First-principles data

r2SCAN run on KHg(SCN)3 [P21/m, #11] finished: per-atom electron population of the occupied N(2p) states = 3.6, mean energy of the filled nitrogen 2p states measured from the valence band edge = -3.08 eV, per-atom electron population of the occupied S(3p) states = 4.3, mean energy of the filled sulfur 3p states measured from the valence band edge = -2.72 eV